Calculated properties

compound  space group  functional  Fermi-level density of states g(E$_F$) in the presence of SOC [per eV per atom]
Hf3Rh4As4  Pm  r²SCAN  0.67
YbRhCu  Imma, #74  r²SCAN  2.26